DFT results

PBEsol gives the (11-20) surface of Ce1 Ga2 (space group P6/mmm) (4.2 Å thick film) an average nearest-neighbor distance of 2.728 Å, a slab thickness between the outermost nuclei of 2.318 Å and a minimum atomic pair distance r_min of 2.524 Å.
r2SCAN gives Fe1 Ni1 Pt2 (space group I-4m2) a heat of formation of -0.2 eV atom⁻¹.